{"formula": "HgZnTe2", "sg": "No. 156", "xc": "PET-OMAD-S (machine-learned potential)", "atomic volume [Å³/atom]": 31}
{"formula": "Cd4HgZnS6", "sg": "No. 8", "case": "at a pressure of 4 GPa", "xc": "LDA", "atomic volume [Å³/atom]": 22}